CuAg3Si2Te6 [#1] (temperature: 300, bands: hse06, carriers: holes, doping: 19) was studied in phonons at Γ and the response to a field (r2SCAN+rVV10), where its static permittivity, as AMSET was given it equals 13.7 and its polar phonon's effective energy equals 18 meV. Sn3Te2Se [#62] was studied in phonons at Γ and the response to a field (r2SCAN+rVV10), where its static permittivity, as AMSET was given it equals 35.0 and its polar phonon's effective energy equals 18 meV. CaMg4SnBi2 [P63/mmc] was studied in phonons at Γ and the response to a field (r2SCAN), where its static permittivity, as AMSET was given it equals 19.5 and its polar phonon's effective energy equals 24 meV. Within phonons at Γ and the response to a field (r2SCAN+rVV10), Te7S2 [#5] is found to have a static permittivity, as AMSET was given it of 25.7 and a polar phonon's effective energy of 13 meV. HgInAlTe4 [I-4] (temperature: 600, bands: hse06, carriers: holes, doping: 19) was studied in phonons at Γ and the response to a field (r2SCAN+rVV10), where its static permittivity, as AMSET was given it equals 13.1 and its polar phonon's effective energy equals 14 meV. Within phonons at Γ and the response to a field (r2SCAN), ZnMgAsI [#166] (temperature: 900, bands: hse06, carriers: electrons, doping: 19) is found to have a static permittivity, as AMSET was given it of 14.7 and a polar phonon's effective energy of 30 meV. BaNiO2 [Cmcm] (temperature: 600, bands: hse06, carriers: holes, doping: 19) was studied in phonons at Γ and the response to a field (r2SCAN+U+rVV10), where its static permittivity, as AMSET was given it equals 22.7 and its polar phonon's effective energy equals 30 meV. GaPON2 [#4] (temperature: 300, bands: hse06, carriers: electrons, doping: 19) was studied in phonons at Γ and the response to a field (r2SCAN), where its static permittivity, as AMSET was given it equals 6.9 and its polar phonon's effective energy equals 71 meV. Within phonons at Γ and the response to a field (r2SCAN), RhTiLiSi [#216] (temperature: 900, bands: hse06, carriers: holes, doping: 19) is found to have a static permittivity, as AMSET was given it of 29.4 and a polar phonon's effective energy of 39 meV. Within phonons at Γ and the response to a field (r2SCAN+rVV10), beta-antimony(III) bromide is found to have a static permittivity, as AMSET was given it of 6.6 and a polar phonon's effective energy of 17 meV. Na2AuSb [Cmcm] (temperature: 600, bands: hse06, carriers: electrons, doping: 19) was studied in phonons at Γ and the response to a field (r2SCAN+rVV10), where its static permittivity, as AMSET was given it equals 20.8 and its polar phonon's effective energy equals 17 meV. yttrium platinum antimonide (YPtSb) [#216] (temperature: 300, bands: hse06, carriers: holes, doping: 19) was studied in phonons at Γ and the response to a field (r2SCAN), where its static permittivity, as AMSET was given it equals 19.3 and its polar phonon's effective energy equals 19 meV. Within phonons at Γ and the response to a field (r2SCAN+rVV10), Nb2SiTe4 [#14] (temperature: 600, bands: hse06, carriers: electrons, doping: 19) is found to have a static permittivity, as AMSET was given it of 17.7 and a polar phonon's effective energy of 33 meV. Within phonons at Γ and the response to a field (r2SCAN), half-Heusler SnCoV (temperature: 300, bands: hse06, carriers: holes, doping: 19) is found to have a static permittivity, as AMSET was given it of 44.4 and a polar phonon's effective energy of 40 meV. Within phonons at Γ and the response to a field (r2SCAN), ordered Sn0.5Ge0.5Te [#8] (temperature: 900, bands: hse06, carriers: holes, doping: 19) is found to have a static permittivity, as AMSET was given it of 79.6 and a polar phonon's effective energy of 17 meV. Within phonons at Γ and the response to a field (r2SCAN), MgTe [F-43m] (temperature: 600, bands: hse06, carriers: electrons, doping: 19) is found to have a static permittivity, as AMSET was given it of 7.3 and a polar phonon's effective energy of 36 meV. Within phonons at Γ and the response to a field (r2SCAN+rVV10), ordered PbTe0.75S0.25 [#166] (temperature: 600, bands: hse06, carriers: holes, doping: 19) is found to have a static permittivity, as AMSET was given it of 374.2 and a polar phonon's effective energy of 17 meV. Within phonons at Γ and the response to a field (r2SCAN+rVV10), AlGaIn2SiTe4 [#1] (temperature: 600, bands: hse06, carriers: holes, doping: 19) is found to have a static permittivity, as AMSET was given it of 12.1 and a polar phonon's effective energy of 22 meV. Within phonons at Γ and the response to a field (r2SCAN+rVV10), In4Se2S [#58] (temperature: 300, bands: hse06, carriers: electrons, doping: 19) is found to have a static permittivity, as AMSET was given it of 25.5 and a polar phonon's effective energy of 18 meV. Ga3Hg2Cu3Ge4Te16 [#81] (temperature: 600, bands: hse06, carriers: electrons, doping: 19) was studied in phonons at Γ and the response to a field (r2SCAN), where its static permittivity, as AMSET was given it equals 15.4 and its polar phonon's effective energy equals 13 meV. SnHgLi2Te4 [#121] (temperature: 600, bands: hse06, carriers: electrons, doping: 19) was studied in phonons at Γ and the response to a field (r2SCAN+rVV10), where its static permittivity, as AMSET was given it equals 12.7 and its polar phonon's effective energy equals 11 meV. Within phonons at Γ and the response to a field (r2SCAN+rVV10), AgHg2AlTe4 [I-42m] (temperature: 600, bands: hse06, carriers: electrons, doping: 19) is found to have a static permittivity, as AMSET was given it of 17.2 and a polar phonon's effective energy of 10 meV. Within phonons at Γ and the response to a field (r2SCAN), kesterite Ag2ZnGeS4 [I-4] is found to have a static permittivity, as AMSET was given it of 9.2 and a polar phonon's effective energy of 34 meV. Within phonons at Γ and the response to a field (r2SCAN), Hg2GeTe4 [I-4] (temperature: 600, bands: hse06, carriers: holes, doping: 19) is found to have a static permittivity, as AMSET was given it of 19.1 and a polar phonon's effective energy of 12 meV.